Calculated properties

Formula  Symmetry  System  Method  Remark  Theoretical E_gap [eV]
ClSV  Cc  -  DFT-HSE06  -  1.66
C2F5N2Sb  Cmcm  -  DFT-HSE06  -  6.28
KLaO6ReTc  P-6m2  -  DFT-HSE06  -  1.56
MgO4SnZr  P2_1/c  -  r2SCAN+rVV10  -  1.09
F6H3MoN  Cm  -  DFT-HSE06  -  4.56
CdIn2SnBi4  I-42m  -  r2SCAN+rVV10  -  0.00
Mg4N4Ta  P-1  -  DFT-r2SCAN  -  0.13
Br2Hf2S  P6_3/mmc  -  r2SCAN+D4  without spin-orbit coupling  0.00
N2TiZn  P-4m2  -  DFT-HSE06  -  2.68
AlBF4S  P2_1  -  r2SCAN+rVV10  -  2.98
PtSnO3(CO3)  P1  -  r2SCAN+rVV10  -  0.40
Ag3I4In  Cm  spin-paired calculation  r2SCAN+rVV10  -  2.12
La2SbSe  R-3m  -  DFT-r2SCAN  -  0.00
LaMnO6Ru  P312  -  DFT-HSE06  -  2.61
K2[B(OH)3](C4H2O4)  P212121  -  DFT-HSE06  -  5.33
Ba11Ir3O22  C222_1  -  DFT-HSE06  -  2.13